Calculated properties

Compound & Space group & Case & Method & Remark & Result \\
\hline
Pt$_3$ZrTeSe$_7$ & P3m1, No. 156 & - & MS1 & - & calculated bandgap energy 0.00 eV \\
Fe-Co-Pd-Ni compound Fe$_6$Co$_3$PdNi$_2$ & P4/mmm, No. 123 & - & SevenNet-0 (machine-learned potential) & without LO-TO splitting & highest phonon wavenumber at q = 0 (without LO–TO splitting) 270 cm^-1 \\
lead vanadium molybdenum selenide (Pb$_2$VMo$_2$Se$_{10}$) & P$\bar{3}$m1, No. 164 & - & MS-B86bl & doubtful: it includes the strain energy of another functional's geometry & E$_f$ -0.11 eV per atom \\
2H-CuAlO2 & P63/mmc & +0.8% uniaxial strain along [11-20] & DFT-r2SCAN & - & strain energy E$_s$ 0.511 meV per atom; uniaxial stress (+ tensile, − compressive) 2.311 GPa \\